We ran r2SCAN meta-GGA on an ordered alloy formed by replacing 1 out of every 16 W atoms with Os in tungsten (space group Im-3m, No. 229) (neutral W15Os supercell, space group Pm-3m) (remark: good to about 1 Å³) and found that its misfit volume per Os solute atom with respect to the pure host is -1.7 Å³.